Simulation summary

With HSE06, we obtain for the (110) face of Hf4RuZn3 in P4/mmm (9.2-Å-thick slab) an E_vac − E_F of 4.42 eV.
Calculations on the (100) face of TiW3N4 in Imm2 (7.1-Å-thick slab) with HSE12s yield an E_vac − E_F of 4.73 eV.
Calculations on the (11-20) face of CaHfO3 in R-3 (11.0-Å-thick slab) with LDA yield an E_vac − E_VBM of 6.41 eV.
Calculations on ordered MgS0.5Se0.5 in Pmn2_1 with HSEsol yield a mean atomic volume of 23.9 Å³/atom.
With r2SCAN+D3(BJ), we obtain for Bi5AsSb2Se4Te8 in Pm a mean atomic volume of 31.5 Å³/atom.
Calculations on the Au_Ni defect in Mg2Sc3Ni3 in P6_3/mcm (1/12 substitution) with r²SCAN yield a D(E) averaged from about 0.4 eV below to about 0.4 eV above E_F of 0.755 states/eV per atom.
Calculations on the V_Na^0 defect in NaTl3Br4 in Cmmm (32-atom supercell, referenced to the pure elements) with HSE06 (remark: doubtful: it includes the strain energy of another functional's geometry) yield a defect formation energy of 3.59 eV.
With MACE-MPA-0 (machine-learned potential), we obtain for ZrNi3Ge2 in P6_3/mmc an elastic stiffness coefficient c44 of 58.08 GPa, a Poisson's ratio from the Hill-averaged bulk and shear moduli of 0.334, a polycrystalline P-wave velocity of 5.463 km s⁻¹, an isotropic aggregate V_S of 2.728 km s⁻¹ and a Debye temperature from elastic wave velocities of 379.8 K.
Calculations on a neutral O vacancy (site 3 of 3) in CaMg3O4 in Pmmm (32-atom cell) with HSE06 yield a calculated max. energy gap near E_F of 3.106 eV and a calculated E_gap (HOMO-LUMO) of 3.090 eV.
Calculations on TiV2Ir in Ama2 with HSE06 (remark: doubtful: it includes the strain energy of another functional's geometry) yield an E_form of -0.62 eV atom⁻¹.
With LDA, we obtain for the Pb_La defect (site 1 of 2) in C-type La2O3 (1/16 substitution) a net spin magnetisation per cell of 0.998 μ_B and a maximum site-projected spin moment of 0.202 μ_B.
Calculations on the (010) face of TaNbO5 in P2_1/m (9.6-Å-thick slab) with r²SCAN yield a surface energy σ of 0.88 J/m².